Computed values

Na₂Ag₂Br₃I in P4/mmm, No. 123; DFT-r2SCAN (remark: doubtful: the cell and its end members may not have kept one structure); mixing energy relative to Na₄Br₃I and Ag₄Br₃I in the Pm3̄m structure: 17.64 meV/atom